| Compound | Space group | Theory | Result |
|---|---|---|---|
| Ba6ZnIn2 | P42/mnm | r2SCAN | nearest neighbours (Ba–Zn) 3.41 Å; nearest neighbours (Ba–In) 3.75 Å |
| In2 Nb1 Ti1 | P4/mmm | r2SCAN | bulk modulus 108 GPa |
| Sc8Ge3SbTe4 | R-3m | r2SCAN | colour CIELAB (L*) 70; colour CIELAB (a*) 5; colour CIELAB (b*) 2; colour CIELAB (C*) 6 |
| Ca3Pt7Cu2 | R-3m | r2SCAN | states at the Fermi level per eV per atom of its element (Ca 3d) 0.15; states at the Fermi level per eV per atom of its element (Pt 5d) 0.60; states at the Fermi level per eV per atom of its element (Cu 3d) 0.22 |
| Al8 Cu4 Ho1 | I4/mmm | r2SCAN | electrons per atom (filled shells, Ho 5d) 2.6; band centre from the Fermi level (filled shells, Ho 5d) -2.87 eV; electrons per atom (filled shells, Cu 3d) 9.7; band centre from the Fermi level (filled shells, Cu 3d) -4.43 eV; electrons per atom (filled shells, Al 3p) 2.3; band centre from the Fermi level (filled shells, Al 3p) -4.47 eV |
| Cu3 S1 Ta1 Te3 | R3m | r2SCAN+rVV10 shifted to the HSE06 gap | refractive index at 589 nm (across c) 3.44; refractive index at 589 nm (along c) 3.23 |
| O1 S8 | Pca21 | r2SCAN+rVV10 | electron mass (along a) 1.1 m_e; electron mass (along b) 2.0 m_e; electron mass (along c) 3.4 m_e |
| As2 Cu1 Sn1 | Pmn21 | r2SCAN | states at Fermi level with spin-orbit coupling 0.44 per eV per atom |
| Ni7 P4 Sr2 | Pmn21 | r2SCAN | formation energy -0.74 eV per atom |
| SnNbSe2 | P-6m2 | r2SCAN | interband ε2 (3 eV) 11; interband ε2 (5 eV) 10 |
| Al2 C1 Nb4 | Fd-3m | r2SCAN | colour CIELAB (L*) 79; colour CIELAB (a*) 1; colour CIELAB (b*) 2; colour CIELAB (C*) 2 |
| La2YBi3 | Immm | r2SCAN+rVV10 | states at the Fermi level 0.098 per eV per atom |